DFT results

r²SCAN+D3(BJ)-ATM run on Ti4SiC2S (P-6m2), (11-20)-oriented surface, 4.6 Å thick film finished: D(E) averaged from about 0.2 eV below to about 0.2 eV above EF = 0.425 states/eV per atom
vdW-DF2 run on GaVO4 (Pnc2), substitutional silicon on the gallium site, x_Si = 25% finished: total magnetic moment per cell = 0.999 Bohr magnetons, highest spin magnetic moment among all atomic sites = 0.754 Bohr magnetons
r2SCAN run on Ni2MnGa (I4/mmm), (100)-oriented surface, 5.6 Å thick film finished: E_vac − EF = 4.39 eV
vdW-DF run on Cu2WO4 (P-1) (remark: doubtful: it includes the strain energy of another functional's geometry) finished: enthalpy of formation = -1.50 eV atom⁻¹
r2SCAN run on YScCr2O8 (I-4m2) finished: magnetization M = 0.17 μB/atom
PET-MAD-S 1.6+D3(BJ) (machine-learned potential) run on CsNaLi4Bi2 (P3m1) (remark: doubtful: the cell and its end members may not have kept one structure) finished: excess enthalpy over a mechanical mixture of P3m1 CsNa5Bi2 and P3m1 CsLi5Bi2 = 1.332 meV/atom
HSE06 run on Zr3SnN (Cmcm), (100)-oriented surface, 6.9 Å thick film (remark: doubtful: it includes the strain energy of another functional's geometry) finished: E_surf = 1.97 J/m^2
PET-OMAD-S (machine-learned potential) run on V3Ru (Fm-3m), (110)-oriented surface, 6.3 Å thick film finished: E_surf = 2.94 J/m^2